Computed values

Task: estimate the TASK result for Mg on Hf's site near the interface of monoclinic HfO2(001) on amorphous SiO2 (1.2 Å into the monoclinic HfO2 from interface 2, at a site bonded to 7 O) (remark: one site in one model; shallow levels aren't counted; a charge that is stable in HSE06 wasn't tried in r2SCAN).
Answer: stable charge state with the Fermi level at the VBM of monoclinic HfO2 2 e and equilibrium charge state q for EF at the monoclinic HfO2 CBM -2 e